Calculated properties

crystal & system & functional & q_Bader(ads) [e] & work function change upon adsorption, ΔΦ [eV] & largest harmonic frequency of the adsorbed species [cm⁻¹] \\
\hline
RuCl2(CO)2 adsorbed on Ru(0001) precovered with 9.8 O per nm² & 1.02 nm² cell & rev-vdW-DF2 & -0.38 & -0.15 & 2020 \\